With PBEsol ΔSCF on r2SCAN+rVV10 geometries, we obtain for a C atom (in C4F5; bonded to F and 2 C, and to N of the surface) of reacted octafluorocyclobutane (split into C4F5 (on N and Si) and 3 × F (on Si)) on bare β-Si3N4 (0001) surface (adsorbate coverage of 0.67 per nm²) (remark: not checked against measurements; the surface is metastable, as it has a lower form; other products may be lower) a core-level C 1s binding-energy shift (relative to C bonded to 2 F and 2 C in gaseous C4F8) of -2.19 eV.